DFT results

first intermediate in the aqueous cleavage of the Ge-O bond of Ge(OH)3-OSiH3 (a cluster model of SiGe's oxide) by HCl, 3 further explicit waters, etchant at 1 mol/L, its parts already together, associative path; at this point: adduct by ωB97M-V/SMD//B3LYP-D4 → Wiberg bond index of the Ge–O bond to the leaving group 0.57, net atomic charge of the germanium centre from intrinsic atomic orbitals 1.63 e, IAO charge on the leaving O -0.96 e, new-bond Ge–Cl Wiberg index 0.49
fifth transition state in the aqueous cleavage of the Ge-O bond of Ge(OH)F2-OGe(OH)3 (a cluster model of GeO2) by H3PO4, 3 further explicit waters, etchant at 1 mol/L, associative path; at this point: Ge-O breaks by ωB97M-V/SMD//B3LYP-D4 → Wiberg bond index of the Ge–O bond to the leaving group 0.07, net atomic charge of the germanium centre from intrinsic atomic orbitals 1.81 e, IAO charge on the leaving O -0.84 e
the intermediate in the aqueous cleavage of the Ge-O bond of Ge(OH)3-OGe(OH)3 (a cluster model of GeO2) by water (helped by NH3), 3 further explicit waters, etchant at 1 mol/L, associative path; at this point: adduct by ωB97M-V/SMD//B3LYP-D4 → Wiberg bond index of the Ge–O bond to the leaving group 0.53, net atomic charge of the germanium centre from intrinsic atomic orbitals 1.71 e, IAO charge on the leaving O -0.95 e
first transition state in the aqueous cleavage of the Ge-O bond of Ge(OH)F2-OGe(OH)3 (a cluster model of GeO2) by H2O2 (keeping its O-O bond), 3 further explicit waters, etchant at 1 mol/L, associative path; at this point: Ge-O forms by ωB97M-V/SMD//B3LYP-D4 → Wiberg bond index of the Ge–O bond to the leaving group 0.81, net atomic charge of the germanium centre from intrinsic atomic orbitals 1.90 e, IAO charge on the leaving O -0.93 e, Wiberg bond index (WBI) for the incipient Ge–O bond 0.07
third transition state in the aqueous cleavage of the Ge-O bond of GeCl(OH)2-OGeH3 (a cluster model of GeO2) by H2O2 (keeping its O-O bond), 3 further explicit waters, etchant at 1 mol/L, associative path; at this point: Ge-O breaks by ωB97M-V/SMD//B3LYP-D4 → Wiberg bond index of the Ge–O bond to the leaving group 0.15, net atomic charge of the germanium centre from intrinsic atomic orbitals 1.59 e, IAO charge on the leaving O -0.84 e
transition state 2 of the aqueous-phase Ge(OH)F2-OGe(OH)3 + HCl reaction (Ge–O scission, cluster model of GeO2), 3 further explicit waters, etchant at 1 mol/L, its parts already together, associative path; at this point: Ge-O forms and H transfer by ωB97M-V/SMD//B3LYP-D4 → Wiberg bond index of the Ge–O bond to the leaving group 0.69, net atomic charge of the germanium centre from intrinsic atomic orbitals 1.65 e, IAO charge on the leaving O -0.93 e, Wiberg bond index (WBI) for the incipient Ge–O bond 0.08
first transition state of Ge-O bond breaking in the aqueous etching of GeO2 by HCl (modeled with the GeCl3-OGeH3 cluster), 3 further explicit waters, etchant at 1 mol/L, its parts already together, associative path; at this point: Ge-Cl forms by ωB97M-V/SMD//B3LYP-D4 → Wiberg bond index of the Ge–O bond to the leaving group 0.80, net atomic charge of the germanium centre from intrinsic atomic orbitals 1.20 e, IAO charge on the leaving O -0.89 e, Wiberg bond index (WBI) for the incipient Ge–Cl bond 0.21
fourth transition state in the aqueous cleavage of the Ge-O bond of Ge(OH)3-OGe(OH)3 (a cluster model of GeO2) by water, 3 further explicit waters, in pure water, associative path; at this point: Ge-O breaks by ωB97M-V/SMD//B3LYP-D4 → Wiberg bond index of the Ge–O bond to the leaving group 0.19, net atomic charge of the germanium centre from intrinsic atomic orbitals 1.76 e, IAO charge on the leaving O -0.83 e
second intermediate in the aqueous cleavage of the Ge-O bond of GeCl(OH)2-OGeH3 (a cluster model of GeO2) by HF with H3O⁺, 3 further explicit waters, etchant at 1 mol/L, its parts already together, associative path; at this point: adduct by ωB97M-V/SMD//B3LYP-D4 → Wiberg bond index of the Ge–O bond to the leaving group 0.45, net atomic charge of the germanium centre from intrinsic atomic orbitals 1.63 e, IAO charge on the leaving O -0.77 e, new-bond Ge–F Wiberg index 0.52
first transition state (TS1) for OH⁻ attack on Ge(OH)2F-OGe(OH)3 (a cluster representing GeO2) leading to Ge–O bond rupture in water, 3 further explicit waters, etchant at 1 mol/L, associative path; at this point: Ge-O forms and H transfer by ωB97M-V/SMD//B3LYP-D4 → Wiberg bond index of the Ge–O bond to the leaving group 0.79, net atomic charge of the germanium centre from intrinsic atomic orbitals 1.78 e, IAO charge on the leaving O -0.95 e, Wiberg bond index (WBI) for the incipient Ge–O bond 0.19
third intermediate in the aqueous cleavage of the Ge-O bond of Ge(OH)2F-OSiH3 (a cluster model of SiGe's oxide) by HF with H3O⁺, 3 further explicit waters, etchant at 1 mol/L, its parts already together, associative path; at this point: adduct by ωB97M-V/SMD//B3LYP-D4 → Wiberg bond index of the Ge–O bond to the leaving group 0.67, net atomic charge of the germanium centre from intrinsic atomic orbitals 1.80 e, IAO charge on the leaving O -0.99 e
first intermediate in the cleavage of the Ge–O bond of the GeO2 cluster model Ge(OH)3-OGeH3 by HF2⁻ in water, 3 further explicit waters, etchant at 1 mol/L, associative path; at this point: adduct by ωB97M-V/SMD//B3LYP-D4 → Wiberg bond index of the Ge–O bond to the leaving group 0.56, net atomic charge of the germanium centre from intrinsic atomic orbitals 1.75 e, IAO charge on the leaving O -0.88 e, new-bond Ge–F Wiberg index 0.43
first transition state in the aqueous cleavage of the Ge-O bond of Ge(OH)3-OSiH3 (a cluster model of SiGe's oxide) by HBr, 3 further explicit waters, etchant at 1 mol/L, its parts already together, associative path; at this point: Ge-Br forms and 2 H transfers by ωB97M-V/SMD//B3LYP-D4 → Wiberg bond index of the Ge–O bond to the leaving group 0.46, net atomic charge of the germanium centre from intrinsic atomic orbitals 1.59 e, IAO charge on the leaving O -0.88 e, Wiberg bond index (WBI) for the incipient Ge–Br bond 0.55
the first transition state in the aqueous cleavage of the Ge-O bond of GeCl3-OGeH3 (a cluster model of GeO2) by water, 3 further explicit waters, in pure water, associative path; at this point: Ge-O forms by ωB97M-V/SMD//B3LYP-D4 (remark: the vibrations don't confirm a saddle) → Wiberg bond index of the Ge–O bond to the leaving group 0.83, net atomic charge of the germanium centre from intrinsic atomic orbitals 1.25 e, IAO charge on the leaving O -0.89 e, Wiberg bond index (WBI) for the incipient Ge–O bond 0.06
second transition state in the aqueous cleavage of the Ge-O bond of Ge(OH)2F-OGe(OH)3 (a cluster model of GeO2) by acid hydrolysis with H3O⁺, 3 further explicit waters, etchant at 1 mol/L, associative path; at this point: H transfer by ωB97M-V/SMD//B3LYP-D4 → Wiberg bond index of the Ge–O bond to the leaving group 0.69, net atomic charge of the germanium centre from intrinsic atomic orbitals 1.79 e, IAO charge on the leaving O -0.93 e
first intermediate in the aqueous cleavage of the Ge-O bond of GeF3-OSiH3 (a cluster model of SiGe's oxide) by H3PO4, 3 further explicit waters, etchant at 1 mol/L, associative path; at this point: adduct by ωB97M-V/SMD//B3LYP-D4 → Wiberg bond index of the Ge–O bond to the leaving group 0.75, net atomic charge of the germanium centre from intrinsic atomic orbitals 1.88 e, IAO charge on the leaving O -0.97 e
the first intermediate in the aqueous cleavage of the Ge-O bond of GeCl(OH)2-OGeH3 (a cluster model of GeO2) by H2O2 (keeping its O-O bond), 3 further explicit waters, etchant at 1 mol/L, associative path; at this point: adduct by ωB97M-V/SMD//B3LYP-D4 → Wiberg bond index of the Ge–O bond to the leaving group 0.73, net atomic charge of the germanium centre from intrinsic atomic orbitals 1.61 e, IAO charge on the leaving O -0.91 e
transition state 2 of the aqueous-phase GeCl3-OGeH3 + HCl reaction (Ge–O scission, cluster model of GeO2), 3 further explicit waters, etchant at 1 mol/L, its parts already together, associative path; at this point: H transfer by ωB97M-V/SMD//B3LYP-D4 → Wiberg bond index of the Ge–O bond to the leaving group 0.51, net atomic charge of the germanium centre from intrinsic atomic orbitals 1.10 e, IAO charge on the leaving O -0.83 e
the first transition state in the aqueous cleavage of the Ge-O bond of GeH2(SiH3)-OH (a cluster model of SiGe) by H2O2 (keeping its O-O bond), 3 further explicit waters, etchant at 1 mol/L, associative path; at this point: Ge-O forms and 2 H transfers by ωB97M-V/SMD//B3LYP-D4 → Wiberg bond index of the Ge–O bond to the leaving group 0.49, net atomic charge of the germanium centre from intrinsic atomic orbitals 0.63 e, IAO charge on the leaving O -0.90 e, Wiberg bond index (WBI) for the incipient Ge–O bond 0.33
second transition state in the aqueous cleavage of the Ge-O bond of Ge(GeH3)3-OH (a cluster model of germanium) by HF with H3O⁺, 3 further explicit waters, etchant at 1 mol/L, its parts already together, associative path; at this point: Ge-O breaks and H transfer by ωB97M-V/SMD//B3LYP-D4 → Wiberg bond index of the Ge–O bond to the leaving group 0.17, net atomic charge of the germanium centre from intrinsic atomic orbitals 0.44 e, IAO charge on the leaving O -0.75 e
solute GeH(GeH3)2-OH in liquid H2O, reactant, before attack at the bond written as a dash by ωB97M-V/SMD//B3LYP-D4 → Wiberg bond index of the Ge–O bond to the leaving group 0.73, net atomic charge of the germanium centre from intrinsic atomic orbitals 0.59 e, IAO charge on the leaving O -0.89 e, E(HOMO) -9.004 eV, LUMO energy (may be a diffuse state) 1.026 eV
the fourth transition state in the aqueous cleavage of the Ge-O bond of GeF3-OSiH3 (a cluster model of SiGe's oxide) by F⁻, 3 further explicit waters, etchant at 1 mol/L, associative path; at this point: Ge-O breaks by ωB97M-V/SMD//B3LYP-D4 → Wiberg bond index of the Ge–O bond to the leaving group 0.05, net atomic charge of the germanium centre from intrinsic atomic orbitals 1.89 e, IAO charge on the leaving O -0.92 e
fifth transition state in the aqueous cleavage of the Ge-O bond of Ge(OH)F2-OGe(OH)3 (a cluster model of GeO2) by OH⁻, 3 further explicit waters, etchant at 1 mol/L, associative path; at this point: 2 H transfers by ωB97M-V/SMD//B3LYP-D4 → Wiberg bond index of the Ge–O bond to the leaving group 0.43, net atomic charge of the germanium centre from intrinsic atomic orbitals 1.73 e, IAO charge on the leaving O -0.88 e
intermediate in the aqueous cleavage of the Ge-O bond of GeH3-OH by F⁻, 3 further explicit waters, etchant at 1 mol/L, associative path; at this point: adduct by ωB97M-V/SMD//B3LYP-D4 → Wiberg bond index of the Ge–O bond to the leaving group 0.64, net atomic charge of the germanium centre from intrinsic atomic orbitals 0.82 e, IAO charge on the leaving O -0.94 e, new-bond Ge–F Wiberg index 0.15